{"formula": "Li2BeGe", "sg": "Imm2", "xc": "DFT-r2SCAN", "cell volume per atom [Å³ per atom]": 12}
{"formula": "orthorhombic NiPt₂Ti₃Si₃", "sg": "Imm2", "case": "neutral Ti on the Pt site, 36-atom supercell, elemental reference states", "xc": "r2SCAN+rVV10", "formation enthalpy [eV]": 4.9}
{"formula": "Y6ZnTe3S2", "sg": "C2/m", "case": "I substituting for Te (site 1 of 2), 1 in 9", "xc": "DFT-HSE06", "density of states within about 0.4 eV of the Fermi energy [states/eV per atom]": 0.341}
{"formula": "rhombohedral LuLiS₂", "sg": "R3̄m", "case": "neutral Li monovacancy, 28-atom supercell, elemental reference states", "xc": "WC", "remark": "doubtful: it includes the strain energy of another functional's geometry", "formation enthalpy [eV]": 3.6}
{"formula": "orthorhombic AuFr₄Br₃", "sg": "Cmmm", "xc": "DFT-HSE06", "theoretical maximum bandgap in the neighbourhood of the Fermi energy [eV]": 3.605, "theoretical HOMO-LUMO gap [eV]": 3.605}
{"formula": "monoclinic Zn₂Ba₃Ge₄", "sg": "C2/m", "case": "(001)-oriented surface, 8.9 Å thick film", "xc": "DFT-PBEsol", "density of states within about 0.2 eV of the Fermi energy [states/eV per atom]": 0.514}
{"formula": "rhombohedral AlCr₃Mn₂S₈", "sg": "R3̄m", "xc": "MS-B86bl", "largest local magnetic moment (spin contribution) [μ_B]": 4.289}
{"formula": "tetragonal ZnNiRhHf", "sg": "I4̄m2", "xc": "DFT-PBEsol", "bulk modulus B_0 [GPa]": 186}
{"formula": "rhombohedral Ga₈NAs₇", "sg": "R3", "xc": "DFT-r2SCAN", "theoretical HOMO-LUMO gap [eV]": 0.000}
{"formula": "trigonal Ga₂Cu₂LaMg", "sg": "P3̄m1", "xc": "MACE-MPA-0 (machine-learned potential)", "cell volume per atom [Å³ per atom]": 19}
{"formula": "triclinic RbSO₄F", "sg": "P1̄", "case": "P substitutional on S, 16.7% P substitution", "xc": "DFT (LDA)", "total spin magnetic moment of the cell [μ_B]": 1, "largest local magnetic moment (spin contribution) [μ_B]": 0.380}
{"formula": "Fe7Pt", "sg": "Im-3m", "xc": "r2SCAN+rVV10", "density of states within about 0.4 eV of the Fermi energy [states/eV per atom]": 0.523, "electron spin polarization in an energy window around E_F [%]": -50.96, "largest local magnetic moment (spin contribution) [μ_B]": 2.951}
{"formula": "Ca6Si2O", "sg": "P21/c", "case": "Hf substituting for Ca (site 1 of 3), 1 in 24", "xc": "r2SCAN+D3(BJ)-ATM", "total spin magnetic moment of the cell [μ_B]": 2, "largest local magnetic moment (spin contribution) [μ_B]": 0.276}
{"formula": "D022 niobium trialuminide", "sg": "I4/mmm", "case": "Re substitutional on Nb, 1 out of 9", "xc": "DFT-r2SCAN", "a-axis lattice constant [Å]": 3.828, "c [Å]": 8.513, "average distance from the dopant site to its 12 nearest neighbors [Å]": 2.797, "ΔV/V (per-atom volumes) [%]": -1.059}
{"formula": "orthorhombic Ni₅Mn₂Si", "sg": "Pbam", "case": "Co substitutional on Mn, 1 out of 8", "xc": "DFT-HSE06", "remark": "doubtful: it includes the strain energy of another functional's geometry", "ΔE_sub [eV]": 0.7}
{"formula": "dittmarite-type KH₂MnPO₅", "case": "(100)-oriented surface, 5.7 Å thick film", "xc": "DFT-r2SCAN", "remark": "not the ground state", "largest local magnetic moment (spin contribution) [μ_B]": 4.505}
{"formula": "trigonal MnTi₉Ge₇", "sg": "P3̄1m", "case": "well-separated dopants", "xc": "DFT-r2SCAN", "d_min(Mn–Mn) [Å]": 4.414}
{"formula": "monoclinic Zn₅MgS₅Se", "sg": "Cm", "case": "neutral S monovacancy (site 4 of 5), 36-atom simulation cell", "xc": "DFT-PBEsol", "theoretical maximum bandgap in the neighbourhood of the Fermi energy [eV]": 2.018, "theoretical HOMO-LUMO gap [eV]": 2.018}
{"formula": "Mg3HgS4", "sg": "Cmmm", "case": "N substituting for S (next to 2 Hg and 4 Mg), 1 in 16", "xc": "DFT-HSE06", "remark": "doubtful: it includes the strain energy of another functional's geometry", "ΔE_sub [eV]": 3.8}
{"formula": "triclinic ScSb₃Se₄Te₂", "sg": "P1", "case": "neutral Sb monovacancy (site 3 of 3), 30-atom simulation cell", "xc": "optB88-vdW", "remark": "doubtful", "total spin magnetic moment of the cell [μ_B]": 0.303, "largest local magnetic moment (spin contribution) [μ_B]": 0.112}
{"formula": "monoclinic W₄Nb", "sg": "C2/m", "case": "(110)-oriented surface, 8.5 Å thick film", "xc": "DFT-r2SCAN", "E_vac − E_F [eV]": 4.4}
{"formula": "C15 NbCo2", "sg": "Fd-3m", "case": "Ru substituting for Co, 1 in 16", "xc": "DFT-r2SCAN", "a-axis lattice constant [Å]": 6.710, "average distance from the dopant site to its 6 nearest neighbors [Å]": 2.420, "ΔV/V (per-atom volumes) [%]": 1.593}
{"formula": "Au₂SiTe₄", "case": "(101)-oriented film, roughly 10 angstroms thick, using the ordered phase's crystallographic axes", "xc": "DFT-HSE06", "density of states within about 0.2 eV of the Fermi energy [states/eV per atom]": 0.491}
{"formula": "hexagonal Cu₂Hf", "sg": "P6/mmm", "case": "(101̄1)-oriented surface, 11.2 Å thick film", "xc": "DFT-PBEsol", "surface energy [J m-2]": 1.9}
{"formula": "Ni3Ge2", "sg": "R-3m", "case": "(0001) surface, 18.3 Å film", "xc": "r2SCAN+rVV10", "E_vac − E_F [eV]": 4.8}
{"formula": "tetragonal AlRh₂Nb", "sg": "P4/mmm", "case": "neutral Rh on the Al site, 32-atom supercell, elemental reference states", "xc": "DFT-HSE06", "remark": "doubtful: it includes the strain energy of another functional's geometry", "formation enthalpy [eV]": 3.8}
{"formula": "Pd8GaTe2", "sg": "P-1", "case": "Mn substituting for Pd (next to 8 Pd and 3 Te), 1 in 24", "xc": "DFT-PBEsol", "ΔE_sub [eV]": 0.5}
{"formula": "tetragonal sodium tetrathiotantalate (Na₃TaS₄)", "sg": "I4̄2m", "case": "(100)-oriented surface, 15.4 Å thick film", "xc": "DFT-HSE06", "surface energy [J m-2]": 0.4}
{"formula": "orthorhombic CoLaGe₂", "sg": "Cmcm", "case": "(001)-oriented surface, 6.3 Å thick film", "xc": "DFT-r2SCAN", "average distance from each atom to its closest neighbor [Å]": 2.553, "film thickness t from the outermost nuclear positions [Å]": 4.297, "smallest interatomic separation [Å]": 2.327}
{"formula": "orthorhombic TiWHf₂O₈", "sg": "Cmm2", "xc": "HISS", "net magnetization [μB/atom]": 0.2}
{"formula": "orthorhombic ordered AgGe₀.₅Si₀.₅Te₂", "sg": "Fmm2", "case": "Sn substitutional on Si, 16.7% Sn substitution", "xc": "DFT-PBEsol", "a-axis lattice constant [Å]": 8.315, "lattice constant b [Å]": 9.830, "c [Å]": 11.71, "average distance from the dopant site to its 4 nearest neighbors [Å]": 2.793, "ΔV/V (per-atom volumes) [%]": 1.187}
{"formula": "triclinic ZrHf₂C₃", "sg": "P1̄", "xc": "DFT-r2SCAN", "a-axis lattice constant [Å]": 3.298, "lattice constant b [Å]": 5.712, "c [Å]": 8.725}